Calculations on [Ga(C6H5O7)(H2O)3](aq) (octahedral, singlet, ligand bound by 1 alcohol O and 2 carboxyl O, protonated at carboxyl O; ligand, in any protonation state: citrate) with B3LYP-D4/C-PCM with no outer waters yield a bond length from Ga to the ligand's alcohol O of 1.907 Å, a shortest bond length from Ga to the ligand's carboxyl O of 1.959 Å, a longest bond length from Ga to the ligand's carboxyl O of 1.975 Å, a shortest bond length from Ga to water of 2.031 Å and a longest bond length from Ga to water of 2.066 Å.